With r2SCAN + Boltzmann transport, we obtain for alpha-MoSi2 (space group I4/mmm) (remark: this method missed its lab check) an electron-phonon resistivity at 373 K along [100] of 24.7 μΩ·cm, an electrical resistivity due to phonon scattering at 373 K, current along c of 16.4 μΩ·cm and an orientationally averaged phonon-limited resistivity at 373 K of 21.2 μΩ·cm.

With PBEsol + Boltzmann transport, we obtain for WAlB (space group Cmcm) (remark: the same calculation in r2SCAN missed its lab check) an electron-phonon resistivity at 373 K along [100] of 15.5 μΩ·cm, an electron-phonon resistivity at 373 K along [010] of 71.6 μΩ·cm, an electrical resistivity due to phonon scattering at 373 K, current along c of 26.5 μΩ·cm and an orientationally averaged phonon-limited resistivity at 373 K of 25.8 μΩ·cm.

With r2SCAN + Boltzmann transport, we obtain for β-ZrSi (space group Cmcm) (remark: this method missed its lab check) an electron-phonon resistivity at 373 K along [100] of 19.2 μΩ·cm, an electron-phonon resistivity at 373 K along [010] of 18.5 μΩ·cm, an electrical resistivity due to phonon scattering at 373 K, current along c of 14.5 μΩ·cm and an orientationally averaged phonon-limited resistivity at 373 K of 17.1 μΩ·cm.

With PBEsol + Boltzmann transport, we obtain for BaAg5 (space group P6/mmm) (remark: the same calculation in r2SCAN missed its lab check) an electron-phonon resistivity at 373 K along [100] of 44.1 μΩ·cm, an electrical resistivity due to phonon scattering at 373 K, current along c of 14.7 μΩ·cm and an orientationally averaged phonon-limited resistivity at 373 K of 26.4 μΩ·cm.